Computed values

- tetragonal CdCs2GeTe4 (space group #121), (110) face: r2SCAN+rVV10 (remark: may be polar) γ_surf 0.65 J/m2
- monoclinic Cl4NbO2W (space group #8): r2SCAN, from the optical spectrum intraband plasma frequency 2.68 eV
- Pd5HgS (space group P4/mmm): r2SCAN intermediate-to-maximum principal plasma frequency ratio 0.94, flat-surface solar absorptance 39 %, T_vis (daylight, 10 nm thick film) 23 %, plasmonic FOM (−Re ε/Im ε) at 633 nm 0.24, reflectance R at λ = 633 nm 60 %, 633 nm reflectivity contrast between light polarizations 6 points
- rhombohedral AlO4SiTl (space group #161): r2SCAN net magnetic moment μ 0.00 μB per atom
- tetragonal Cl4ORu (space group #79): HSE06+D3 formation enthalpy -0.50 eV per atom
- orthorhombic CoFe2Ni (space group #47), (102) face: r2SCAN γ_surf 2.14 J/m2
- hexagonal CuLi (space group #187): r2SCAN calculated band gap 0.00 eV
- orthorhombic tribasic sodium phosphate (space group #31): r2SCAN calculated band gap 4.62 eV